Simulation summary

1. Cs12K3Au4 (Im-3m, No. 229): r2SCAN maximum local magnetic moment 0.03 μB, saturation magnetisation μ_0M_s 0.00 T, absolute value of the spin polarization at EF 0.00 %
2. Hf2MoIn (P4/mmm, No. 123): the Boltzmann equation for a metal (on r²SCAN's electron-phonon coupling, with PBEsol's spin-orbit correction) r2SCAN electron mean free path at 300 K, including any spin-orbit correction 6.4 nm, electron-phonon resistivity ρe-ph at T = 300 K 31.96 μΩ cm, line resistivity at 8 nm linewidth and 300 K (square cross-section, r2SCAN with any spin-orbit coupling correction) 46.2 μΩ cm, electron Drude lifetime τD at T = 300 K from r2SCAN, with spin–orbit correction if any 10.1 fs, resistivity anisotropy ρ_max/ρ_min (r2SCAN, with any spin-orbit correction) 1.33, minimum over directions of the phonon-limited resistivity ρ at 300 K (r2SCAN, with SOC correction if any) 29.31 μΩ cm
3. KAsO3 (P-1, No. 2): r2SCAN a-axis lattice thermal conductivity at 300 K (r2SCAN, phonon BTE) 0.54 W/(m·K), b-axis κl at T = 300 K obtained by solving the BTE with the r²SCAN functional 0.56 W/(m·K), lattice thermal conductivity κL in the c direction at 300 K from the phonon BTE with the r2SCAN functional 0.53 W/(m·K), phonon MFP at 50% of cumulative κL at 300 K from the Boltzmann transport equation with r2SCAN 5.3 nm, average LTC at 300 K excluding isotope scattering, from r2SCAN Boltzmann transport calculations 0.56 W/(m·K), 4-phonon to total scattering rate ratio for heat-carrying modes (phonon BTE, r2SCAN, 300 K) 25.6 %
4. SrCaFeO3Cl (P4/nmm, No. 129): r2SCAN total magnetic moment per atom 0.00 Bohr magnetons per atom